Computed values

formula & symmetry & method & elastic shear modulus [GPa] & modulus of elasticity [GPa] & Poisson's ratio σ & crystal density [g/cm3] & bulk modulus B [GPa] & universal anisotropy index A^U \\
\hline
NaBa3TaO6 & R-3c & r²SCAN & 43.5 & 113 & 0.30 & 6.47 & 92.9 & 0.16 \\
Nb6 Ni1 Ru1 & Pm-3 & r²SCAN & 82.7 & 219 & 0.32 & 8.93 & 205 & 0.64 \\
Mn1 Mo1 Rh1 Si1 & F-43m & r²SCAN & 102 & 264 & 0.29 & 8.75 & 214 & 0.13 \\
Cu2 Pd4 Pt3 & C2/m & r²SCAN & 62.7 & 171 & 0.36 & 14.7 & 209 & 1.0 \\
K1 Lu1 S2 & R-3m & r²SCAN & 33.4 & 82.0 & 0.23 & 4.68 & 49.7 & 0.44 \\
La4Mg3Zn & P4/mmm & r²SCAN & 20.7 & 52.5 & 0.26 & 4.78 & 37.1 & 2.8 \\
V4Ir5Ga & P4/mmm & r²SCAN & 132 & 340 & 0.29 & 14.9 & 268 & 0.53 \\
NdZn3 & Pnma & r²SCAN & 34.5 & 89.0 & 0.29 & 7.34 & 69.4 & 0.48 \\
O6 Sc1 Ta1 Zr1 & P4_2nm & r²SCAN & 102 & 263 & 0.29 & 6.26 & 211 & 1.6 \\
CaLa2SnC & P4/mmm & r²SCAN & 45.4 & 109 & 0.20 & 5.44 & 60.7 & 0.02 \\
Al2 Pd3 Y1 & P6_3/mmc & r²SCAN & 56.9 & 148 & 0.30 & 7.45 & 125 & 0.06 \\
C14H18Cl4MoN2 & C2/m & r²SCAN+rVV10 & 6.6 & 17.1 & 0.29 & 1.84 & 12.9 & 1.8 \\
Sr4SbAs2 & I-42d & r²SCAN+rVV10 & 18.8 & 48.5 & 0.29 & 4.67 & 39.0 & 0.99 \\
Gd2W2O7 & I41/a & r²SCAN+U & 83.5 & 220 & 0.32 & 9.38 & 199 & 0.02 \\
Zn3Al2S6 & R3 & r²SCAN & 30.3 & 76.4 & 0.26 & 3.22 & 53.4 & 0.18 \\
Mg2 Pd1 Zn1 & P4/mmm & r²SCAN & 36.1 & 93.7 & 0.30 & 5.56 & 76.6 & 3.2 \\